Simulation summary

At the r²SCAN+rVV10 level, one CH4 molecule in organosilicate glass (SiCOH) with CH3/Si = 1/3 (Si30C10O55H30 model) (remark: not checked against measurements; the glass is a bond-switching model) shows a median over 5 cells of the minimum solution energy (relative to the free gas, negative if bound) of -0.29 eV and a median solution energy over 5 cells with zero-point correction (most favourable site in each, relative to the free gas, negative if bound) of -0.25 eV.
According to r²SCAN on r²SCAN+rVV10 geometries, one N2 molecule in amorphous SiO2 with one OH group to six Si (modelled as Si36O75H6) (remark: not checked against measurements; the glass is a bond-switching model) has a median over 5 cells of the minimum solution energy (relative to the free gas, negative if bound) of -0.08 eV.